KLi5F6 (#12) was studied in PBEsol, where its highest zone-center phonon frequency of the computed cell equals 574.7 1/cm.
Within SevenNet-0 (machine-learned potential), TaNbW2C2 (Pm) is found to have a Voigt–Reuss–Hill shear modulus of 81.62 GPa, a VRH-averaged elastic modulus E of 222.6 GPa, a ν_VRH of 0.363, a polycrystalline longitudinal sound velocity of 5.260 km s⁻¹, an aggregate shear-wave velocity V_S of 2.437 km s⁻¹ and a Θ_D (elastic) of 344.0 K.